DFT results

the reactant complex of the gas-phase ligand exchange Ir(hfac)(CO)2 + AlCl3 → IrCl(CO)2 + Al(hfac)Cl2, singlet; hfac: hexafluoroacetylacetonate by ωB97X-D3(BJ) → aluminum–oxygen distance for the bond that the reaction forms 1.92 Å, Mayer bond order of the new Al–O bond made by the reaction 0.52